Simulation summary

Task: estimate the r2SCAN result for an O atom (bonded to 1 In and 3 Zn; 2.53 Å from the defect) at an O vacancy holding one H (charge -1; as H on metal; the missing O was bonded to 2 In, 1 Ga and 1 Zn; nearest metals In at 2.1 Å, Ga at 2.1 Å, Zn at 2.2 Å, In at 2.3 Å and Zn at 3.3 Å) in amorphous InGaZnO4 (remark: such values missed their lab check; a learned potential made the glass; it may ionize in a larger cell; metals trap two of the electrons, and in HSE06 such forms are almost never as stable as charge +1).
Answer: ¹⁷O quadrupolar coupling constant C_Q -1.93 MHz and ηQ 0.76